Q: What does r2SCAN+rVV10 give for magnesium germanium arsenide (001) [I-42d] with an arsenic pentoxide (100) [P212121] overlayer?
A: The work of interfacial separation is 2.26 J m-2, the shortest film–substrate distance is 1.74 angstrom and the interface dipole barrier is 0.97 eV.